DFT results

crystal, space group, functional, lowest optical phonon at Γ (negative if imaginary) by r2SCAN [cm⁻¹], highest phonon at Γ without the LO shift by r2SCAN [cm⁻¹], lowest phonon among the waves that double the cell (negative if imaginary) by r2SCAN [cm⁻¹], "most imaginary phonon (negative, or 0 if there is none) by r2SCAN [cm⁻¹]", top of the phonon spectrum by r2SCAN [cm⁻¹], mean phonon frequency by r2SCAN [cm⁻¹]
ThOF2, No. 141, "r²SCAN+rVV10, harmonic", 44, 594, 22, 0, 594, 273